Relaxed structures from a DFT study of Co on Si's site in SiGe (F-43m); an ordered alloy

They can include metastable forms, forms that only their symmetry keeps from distorting, and reference structures, such as a clean host or a free molecule. Many lattices were held, and may come from another functional. Learned potentials proposed many of the starting structures, and made any amorphous part.

A supercell with the defect (1 Co, 108 Ge and 107 Si atoms, charge -1, net moment 2 μB), relaxed in HSE06:
216
Lattice="-0.0001 0 -16.6403 16.6402 0 0.0001 0 -16.6402 0" pbc="T T T"
Ge 13.872 -8.318 -16.638
Ge 0.017 -5.526 -16.63
Ge 11.09 -5.548 -16.638
Ge 13.865 -2.764 -16.622
Si 1.353 -15.296 -15.284
Si 6.92 -15.265 -15.265
Si 12.479 -15.252 -15.251
Si 4.145 -12.503 -15.268
Si 9.703 -12.481 -15.255
Si 15.252 -12.486 -15.255
Si 1.386 -9.709 -15.257
Si 6.927 -9.715 -15.256
Si 12.482 -9.707 -15.254
Si 4.161 -6.931 -15.252
Si 9.705 -6.938 -15.253
Si 15.261 -6.925 -15.258
Si 6.934 -4.164 -15.251
Si 12.477 -4.16 -15.252
Si 4.16 -1.426 -15.254
Si 9.704 -1.388 -15.254
Si 1.425 -4.155 -15.246
Si 15.231 -1.365 -15.228
Ge 0.003 -13.884 -13.879
Ge 5.538 -13.877 -13.875
Ge 11.089 -13.867 -13.868
Ge 2.771 -11.107 -13.877
Ge 8.316 -11.096 -13.868
Ge 13.869 -11.095 -13.869
Ge 0.001 -8.319 -13.869
Ge 5.543 -8.324 -13.87
Ge 11.095 -8.322 -13.866
Ge 2.769 -5.559 -13.851
Ge 8.321 -5.549 -13.866
Ge 13.869 -5.545 -13.867
Ge 0.001 -2.776 -13.884
Ge 5.559 -2.773 -13.854
Ge 11.09 -2.774 -13.864
Ge 2.767 -0.015 -13.893
Ge 8.313 -0.002 -13.87
Ge 13.843 -0.002 -13.843
Si 4.149 -15.265 -12.494
Si 9.702 -15.254 -12.483
Si 15.25 -15.254 -12.48
Si 1.382 -12.486 -12.486
Si 6.928 -12.485 -12.486
Si 12.479 -12.48 -12.482
Si 4.157 -9.715 -12.486
Si 9.706 -9.708 -12.481
Si 15.254 -9.705 -12.482
Si 1.389 -6.944 -12.471
Si 6.932 -6.937 -12.482
Si 12.483 -6.933 -12.48
Si 4.163 -4.164 -12.48
Si 9.706 -4.163 -12.478
Si 15.259 -4.156 -12.484
Si 1.384 -1.39 -12.489
Si 6.941 -1.391 -12.473
Si 12.464 -1.388 -12.466
Ge 2.773 -13.871 -11.101
Ge 8.317 -13.868 -11.097
Ge 13.866 -13.864 -11.093
Ge -0.001 -11.093 -11.096
Ge 5.545 -11.096 -11.097
Ge 11.093 -11.094 -11.094
Ge 2.774 -8.331 -11.092
Ge 8.32 -8.321 -11.094
Ge 13.869 -8.319 -11.092
Ge 0 -5.549 -11.095
Ge 5.547 -5.549 -11.093
Ge 11.096 -5.547 -11.092
Ge 2.773 -2.774 -11.098
Ge 8.325 -2.775 -11.089
Ge 13.868 -2.775 -11.094
Ge 0.001 -0.002 -11.097
Ge 5.543 -0.002 -11.1
Ge 11.082 0.001 -11.088
Si 1.386 -15.254 -9.709
Si 6.93 -15.254 -9.711
Si 12.478 -15.252 -9.708
Si 4.158 -12.481 -9.711
Si 9.706 -12.481 -9.708
Si 15.253 -12.477 -9.707
Si 1.387 -9.706 -9.706
Si 6.933 -9.708 -9.708
Si 12.481 -9.706 -9.706
Si 4.161 -6.938 -9.708
Si 9.708 -6.933 -9.706
Si 15.255 -6.932 -9.704
Si 1.387 -4.16 -9.709
Si 6.935 -4.163 -9.707
Si 12.483 -4.159 -9.704
Si 4.159 -1.388 -9.709
Si 9.708 -1.387 -9.706
Si 15.254 -1.386 -9.708
Ge 13.866 -16.638 -8.323
Ge 0 -13.864 -8.324
Ge 5.545 -13.867 -8.324
Ge 11.094 -13.865 -8.319
Ge 2.774 -11.089 -8.326
Ge 8.32 -11.094 -8.321
Ge 13.868 -11.09 -8.317
Ge 0.001 -8.317 -8.315
Ge 5.548 -8.322 -8.318
Ge 11.095 -8.319 -8.319
Ge 2.776 -5.548 -8.323
Ge 8.322 -5.547 -8.318
Ge 13.871 -5.545 -8.315
Ge 0.003 -2.771 -8.321
Ge 5.549 -2.774 -8.323
Ge 11.092 -2.774 -8.321
Ge 2.774 0.001 -8.322
Ge 8.326 0.001 -8.331
Si 4.162 -15.252 -6.935
Si 9.705 -15.252 -6.935
Si 15.254 -15.251 -6.937
Si 1.387 -12.471 -6.944
Si 6.932 -12.48 -6.934
Si 12.482 -12.479 -6.931
Si 4.16 -9.707 -6.932
Si 9.708 -9.706 -6.932
Si 15.256 -9.704 -6.927
Si 1.391 -6.927 -6.928
Si 6.934 -6.933 -6.931
Si 12.484 -6.931 -6.929
Si 4.161 -4.16 -6.936
Si 9.71 -4.16 -6.93
Si 15.258 -4.153 -6.927
Si 1.388 -1.385 -6.931
Si 6.948 -1.388 -6.949
Si 12.474 -1.381 -6.939
Ge 2.767 -13.855 -5.564
Ge 13.857 -2.764 -5.556
Ge 5.571 -0.002 -5.571
Ge 0.004 -16.624 -5.55
Ge 11.09 -16.638 -5.548
Ge 8.32 -13.864 -5.547
Ge 13.868 -13.867 -5.545
Ge 0.001 -11.097 -5.543
Ge 5.545 -11.095 -5.545
Ge 11.097 -11.09 -5.546
Ge 2.775 -8.318 -5.541
Ge 8.321 -8.319 -5.545
Ge 13.874 -8.311 -5.54
Ge 0.011 -5.53 -5.534
Ge 5.546 -5.545 -5.544
Ge 11.098 -5.545 -5.543
Ge 2.791 -2.764 -5.549
Ge 8.319 -2.775 -5.546
Si 1.413 -15.254 -4.17
Si 6.934 -15.254 -4.164
Si 12.476 -15.251 -4.16
Si 4.158 -12.486 -4.161
Si 9.706 -12.477 -4.161
Si 15.262 -12.492 -4.152
Si 1.387 -9.708 -4.157
Si 6.931 -9.705 -4.159
Si 12.487 -9.704 -4.157
Si 4.156 -6.925 -4.152
Si 9.71 -6.932 -4.158
Si 15.263 -6.921 -4.15
Si 6.929 -4.156 -4.154
Si 12.486 -4.153 -4.155
Si 4.185 -1.365 -4.183
Si 9.706 -1.386 -4.16
Si 15.243 -1.369 -4.17
Si 1.399 -4.128 -4.139
Ge 13.863 -16.624 -2.769
Ge 0.002 -13.896 -2.772
Ge 5.535 -13.884 -2.77
Ge 11.09 -13.863 -2.774
Ge 2.771 -11.102 -2.772
Ge 8.318 -11.093 -2.774
Ge 13.87 -11.097 -2.773
Ge 0.006 -8.316 -2.767
Ge 5.545 -8.319 -2.772
Ge 11.098 -8.318 -2.772
Ge 2.784 -5.526 -2.756
Ge 8.319 -5.549 -2.773
Ge 13.879 -5.53 -2.762
Ge 5.53 -2.776 -2.772
Ge 11.092 -2.771 -2.77
Ge 16.63 -2.726 -2.783
Ge 2.74 -0.063 -2.815
Ge 8.317 -0.002 -2.772
Si 4.129 -15.296 -1.42
Si 9.705 -15.254 -1.387
Si 15.244 -15.254 -1.36
Si 1.383 -12.496 -1.39
Si 6.928 -12.486 -1.391
Si 12.47 -12.471 -1.386
Si 4.157 -9.709 -1.387
Si 9.707 -9.707 -1.386
Si 15.256 -9.708 -1.386
Si 1.389 -6.921 -1.384
Si 6.943 -6.944 -1.384
Si 12.486 -6.928 -1.382
Si 9.705 -4.16 -1.386
Si 15.274 -4.128 -1.374
Co 1.4 -1.375 -1.374
Si 6.925 -1.39 -1.389
Si 12.483 -1.385 -1.385
Si 4.168 -4.155 -1.348
Ge 2.76 -13.904 -0.013
Ge 8.313 -13.871 -0.001
Ge 13.85 -13.855 -0.006
Ge 0.002 -11.102 -0.003
Ge 5.536 -11.107 -0.003
Ge 11.088 -11.089 0.001
Ge 2.773 -8.317 0
Ge 8.321 -8.331 0.001
Ge 5.562 -5.559 -0.004
Ge 2.751 -2.76 -0.022
Ge 8.315 -2.774 -0.001
Ge 16.599 -0.064 -0.033
Ge 5.521 -0.015 -0.006
Ge 11.092 0.001 0.001
